Computed values

Q: What does DFT-r2SCAN give for a single N$_{2}$ molecule in an interstitial position in amorphous InGaZnO$_{4}$ cooled from the melt at 3 K/ps (at a site beside a void where it rests at charge 0 as an N2 molecule, with N bonded to no metal, and N bonded to no metal, Fermi level at the conduction band minimum, against N2 gas) (remark: a learned potential made the glass; not checked against measurements; without dispersion; one site in one model; includes a lasting rearrangement of the glass)?
A: The defect formation energy, q = 0 is 0.92 eV.

Q: What does dielectric-dependent range-separated hybrid r²SCAN give for an adatom of H on the Se face on free-standing monolayer WSSe (Janus 2H) (remark: the same atoms are lower as another defect; such values missed their lab check)?
A: The transition level ε(+/0) measured from the VBM is 1.13 eV, the transition level ε(+/0) measured down from the CBM is 1.63 eV, the (+1/0) charge transition level relative to the vacuum level is -4.98 eV, the transition level ε(0/-) measured from the VBM is 2.06 eV, the transition level ε(0/-) measured down from the CBM is 0.70 eV and the (0/-1) charge transition level relative to the vacuum level is -4.05 eV.

Task: estimate the scalar-relativistic r²SCAN result for a pair of neutral Sr and Ta atoms in vacuum (lowest electronic state found, relative to the separate atoms) (remark: not checked against measurements).
Answer: two-body interaction energy at 0.8 Å separation 575.5 eV, two-body interaction energy at 0.9 Å separation 356.7 eV and two-body interaction energy at 1 Å separation 224.9 eV

Q: What does optB88-vdW//rev-vdW-DF2 give for the surface reaction CH$_{3}$NC(CH$_{3}$)(O)NCH$_{3}$_ads → CH$_{3}$NC(CH$_{3}$)O_ads + CH$_{3}$N_ads over Rh(111) (remark: not checked against measurements)?
A: The reaction energy with each species adsorbed separately is -1.75 eV.

Q: What does ωB97M-V//ωB97X-D3(BJ) give for gaseous InCpMe2 (name: (cyclopentadienyl)dimethylindium)?
A: The proportion of In 5p character in the extra electron's orbital at the rearranged anion geometry is 45 %, the proportion of In 5s character in the extra electron's orbital at the rearranged anion geometry is 22 %, the proportion of C 2p character in the extra electron's orbital at the rearranged anion geometry is 19 %, the proportion of H 1s character in the extra electron's orbital at the rearranged anion geometry is 4 %, the residual weight of the rearranged anion's excess-electron orbital after projection onto the occupied free-atom shells is 7 % and the root-mean-square radius of the orbital occupied by the excess electron in the rearranged anion is 2.4 Å.

Q: What does ωB97M-V/SMD//B3LYP-D4 with no outer waters give for aqueous [Mo(OH)(H2O)5]²⁺ (octahedral, quartet)?
A: The IAO-derived charge on the molybdenum atom is 1.53 e, the average intrinsic atomic orbital (IAO) charge per coordinated water molecule is 0.20 e, the IAO fragment charge of the hydroxido ligand is -0.54 e, the q$_{IAO}$(most positive H) is 0.448 e and the spin density condensed to the molybdenum atom is 2.83.

Task: estimate the HISS result for Fe at the In position (Fe$_{In}$) in bixbyite In$_{2}$O$_{3}$ (on the In site with 6 O neighbours at a mean 2.18 Å, net spin 3 μB at charge +2 and 4 μB at charge +1, in a metastable form at charge +1) (remark: a lower electronic state was found; such values missed their lab check).
Answer: 0 K emission peak width (FWHM) for capture of a CBM electron by the +2 charge state 0.50 eV

Q: What does B3LYP-D4/C-PCM with no outer waters give for [Fe(C$_{3}$H$_{4}$N$_{2}$)(H$_{2}$O)$_{5}$]3+ (solvent: water) (octahedral, sextet, ligand bound by 1 ring N, protonated at ring N; ligand, in any protonation state: pyrazole)?
A: The bond distance from Fe to the endocyclic N atom of the ligand is 2.024 Å, the shortest Fe–OH2 bond length is 2.034 Å and the longest Fe–OH2 bond length is 2.079 Å.

Task: estimate the rev-vdW-DF2 result for SiHBr2 adsorbed on Si-terminated ZrSi2(021) (axes c < a < b).
Answer: minimum Si-Si bond length between adsorbate and surface 2.31 Å, shortest Si-Zr distance (adsorbate Si, surface Zr) 2.98 Å, shortest H-Zr distance (adsorbate H, surface Zr) 2.15 Å, d(Br–Si) in the adsorbate 2.23 Å and d(Si–H) in the adsorbate 1.56 Å

Task: estimate the DFT-r2SCAN result for F interstitial in amorphous In-Ga-O (In:Ga = 1:5) (at a site where it rests at charge -1 as a fluoride ion, with F bonded to Ga at 1.87 Å, Ga at 2.16 Å, Fermi level at the conduction band minimum, against ½F2) (remark: a learned potential made the glass; not checked against measurements; one site in one model).
Answer: defect formation energy, q = -1 -3.17 eV

Q: What does HSE06 ΔSCF on r²SCAN+rVV10 geometries give for a Ga atom (in CH3Ga; bonded to C, and to 2 N and Al of the surface) of reacted GaMe3 (split into CH3Ga (on Al and N) and 2 × CH3 (on Al)) on bare AlN(10-10) (coverage 1.08 per nm²) (remark: not checked against measurements; other products may be lower)?
A: The ΔE$_{B}$(Ga 2p3/2) with Ga bonded to 3 C in gas-phase GaMe3 as zero is -0.13 eV.

Q: What does DFT-PBEsol give for the band of the rock of CH2 bonded to C and N (mixed with the rock of CH3 bonded to C; the lower in wavenumber of 2 such; 2 modes per cell) at the reacting site after the step O-H* + Hf(NEtMe)4 → O-Hf(NEtMe)3* + HNEtMe on germanium (100)-(2×1) surface with one OH group and one hydrogen atom per dimer and the groups lined up on one side of the row (1.3 nm² cell) (remark: the product may have lower forms)?
A: The intensity-weighted average harmonic wavenumber is 765 cm^-1.

Task: estimate the DFT-HSE06 result for an O atom (bonded to 2 In at 2.09 to 2.10 Å and 1 Hf at 2.16 Å; 4.0 Å from the defect's centre; 1.4 Å into the amorphous In2O3 from the interface) at an O vacancy with added 2 F (charge 0; 0.8 Å into the amorphous In2O3 from the interface) in a stack of a-HfO$_{2}$-coated a-In$_{2}$O$_{3}$ (remark: one small model of the interface).
Answer: oxygen partial atomic charge (IAO scheme, ground state) -0.81 e

Q: What does DFT-r2SCAN give for an In atom (bonded to 6 O; 3.23 Å from the defect) at an O vacancy holding one H (charge +1; as H on metal; the missing O was bonded to 1 In and 2 Ga; nearest metals Ga at 1.8 Å, In at 2.0 Å, Ga at 2.7 Å, Ga at 3.0 Å and In at 3.2 Å) in a-In-Ga-O (cation ratio In:Ga = 1:1) (remark: such values missed their lab check, which had only other elements; a learned potential made the glass)?
A: The ¹¹⁵In quadrupole coupling C_Q (eQV_zz/h) is 181 MHz and the electric-field-gradient (EFG) asymmetry η is 0.71.

Task: estimate the RPBE//r²SCAN+rVV10 result for the removal of one surface atom as H2O(g) on initially bare amorphous Al2O3, after adsorbing 5.4 HCl per nm² (1.11 nm² cell) (remark: not checked against measurements; a rebuilt layer, which a real surface needn't reach; an upper bound; one patch of a glass that a learned potential made).
Answer: removal energy at the easiest site found, with any ligands taken from the surface 0.68 eV

Task: estimate the DFT (LDA) result for tetragonal (P42/nmc) Hf0.5Zr0.5O2 with La on 12.5% of the cation sites and compensating vacancies on 3.12% of the O sites (stress-free, one quasi-random Hf14Zr14La4O62 cell) (remark: not checked against measurements; the tetragonal cell is distorted, and is tetragonal only on average).
Answer: min(a$_{pc}$, b$_{pc}$, c$_{pc}$) 5.107 Å, intermediate pseudocubic lattice parameter 5.112 Å and length of the longest pseudocubic cell edge 5.122 Å